DFT results

At the r2SCAN+rVV10 level, wurtzite-structure GaN containing 8.33 at.% strontium and 8.33 at.% zirconium relative to total cations (stress-free, one quasi-random Ga40Sr4Zr4N48 cell) shows a mean Z*<sub>⊥</sub>(N), perpendicular to c of -2.75 e and a mean Z*<sub>33</sub> of N (3 ∥ c) of -2.91 e. At the r2SCAN+rVV10 level, wurtzite GaN with Be on 16.7% of the cation sites and Hf on 16.7% of the cation sites (stress-free, one quasi-random Ga32Be8Hf8N48 cell) shows a mean Z*<sub>⊥</sub>(N), perpendicular to c of -2.69 e and a mean Z*<sub>33</sub> of N (3 ∥ c) of -2.90 e.